{"compound": "Cu2HfSe3", "space_group": "C2/m", "system": "F on Se's site, site 4i at 0.42 0 0.65, in the growth that favours it most", "method": "r2SCAN with HSE06 band edges", "formation energy ΔE_f with the Fermi level at the center of the bandgap [eV]": 1.63}
{"compound": "SrGa2O4", "space_group": "P2_1/c", "system": "F_O center, site 4e at 0.23 0.75 0.29, in the growth that favours it most", "method": "r2SCAN with HSE06 band edges", "formation energy ΔE_f with the Fermi level at the center of the bandgap [eV]": 0.13}
{"compound": "BaYAgSe3", "space_group": "Cmcm", "system": "V_Ag center, in the growth that favours it most", "method": "r2SCAN+rVV10 with HSE06 band edges", "formation energy ΔE_f with the Fermi level at the center of the bandgap [eV]": -0.08}
{"compound": "Hg2Ge2AsP3", "space_group": "C2", "system": "vanadium-on-Ge substitution, in the growth that favours it most", "method": "r2SCAN with HSE06 band edges", "formation energy ΔE_f with the Fermi level at the center of the bandgap [eV]": 1.80}